Calculated properties

1. Co5RhRu2 (P3m1): r²SCAN a-axis length 2.604 angstrom, unit-cell edge length c 16.35 angstrom
2. ZnFe5 (Cmmm): GGA-PBEsol a-axis length 3.966 angstrom, lattice parameter b 11.85 angstrom, unit-cell edge length c 2.879 angstrom, calculated density 8.459 g cm⁻³, mean nearest-neighbour distance 2.424 angstrom, minimum nearest-neighbour distance 2.419 angstrom
3. K2PbHfSe4 (P2/m), Nb substituting for Hf, 1 in 4: r²SCAN a-axis length 7.439 angstrom, lattice parameter b 4.109 angstrom, unit-cell edge length c 7.861 angstrom, average nearest-neighbor distance at the 6-coordinate dopant site 2.706 angstrom, change in average atomic volume -0.517 %
4. wurtzite-stannite copper zinc silicon selenide, Ni-for-Cu substitution (Ni_Cu), site fraction 1/8: HSE a-axis length 7.763 angstrom, lattice parameter b 6.834 angstrom, unit-cell edge length c 6.491 angstrom, average nearest-neighbor distance at the 4-coordinate dopant site 2.424 angstrom, change in average atomic volume -0.041 %
5. Ta2WTe6 (C2/m): r2SCAN+D3(BJ) a-axis length 14.91 angstrom, lattice parameter b 3.657 angstrom, unit-cell edge length c 9.469 angstrom, calculated density 9.179 g cm⁻³, mean nearest-neighbour distance 2.719 angstrom, β (conventional cell) 113.2 °
6. In2Hf6S (Fm-3m), Zn-for-In substitution (Zn_In), site fraction 1/8: r²SCAN a-axis length 9.164 angstrom, average nearest-neighbor distance at the 12-coordinate dopant site 3.202 angstrom, change in average atomic volume -0.500 %
7. Al2Te2ClI (Cm): r2SCAN+D3(BJ) a-axis length 15.82 angstrom, lattice parameter b 4.085 angstrom, unit-cell edge length c 6.448 angstrom
8. Zn2Cd2S3Te (R3m): r²SCAN a-axis length 4.076 angstrom, unit-cell edge length c 40.84 angstrom
9. MoSi2-type Ti2Pd (I4/mmm), Cd substituting for Pd, 1 in 9: r²SCAN a-axis length 3.083 angstrom, unit-cell edge length c 10.21 angstrom, average nearest-neighbor distance at the 8-coordinate dopant site 2.796 angstrom, change in average atomic volume 1.573 %
10. Al8Au4CaSi (P4mm): r²SCAN a-axis length 4.219 angstrom, unit-cell edge length c 14.56 angstrom
11. Nb2TaGe2 (P4/mbm), In-for-Ge substitution (In_Ge), site fraction 1/12: r²SCAN a-axis length 6.883 angstrom, unit-cell edge length c 3.558 angstrom, average nearest-neighbor distance at the 9-coordinate dopant site 2.772 angstrom, change in average atomic volume 1.439 %
12. V6Ge2P (P31m): r²SCAN a-axis length 6.660 angstrom, unit-cell edge length c 3.128 angstrom